First-principles data

CsRbClI [R3m], (11-20) surface, 5.1 Å film by vdW-DF-cx -> CBM depth below vacuum 0.86 eV
HfZrN2Cl2, sheet by PBEsol (remark: doubtful) -> CBM depth below vacuum 4.59 eV
ordered In0.2Ga0.4Al0.4As(100) surface [I-4m2, No. 119], 6.1 Å film by revPBE+D3(BJ) -> CBM depth below vacuum 4.64 eV
HfSeS, two-dimensional (2D) nanosheet by PBE -> CBM depth below vacuum 5.12 eV